{"compound": "Mn3N2", "space_group": "I4/mmm", "system": "Ag substitutional on Mn (5-fold site), 1 in 24", "method": "PBEsol", "cell length a [Å]": 2.848, "c lattice constant [Å]": 11.55, "mean dopant-site bond length (CN = 5) [Å]": 2.346, "volume change per atom [%]": 2.142}
{"compound": "LaYPd6", "space_group": "P4/mmm", "method": "r2SCAN", "cell length a [Å]": 4.161, "c lattice constant [Å]": 8.267}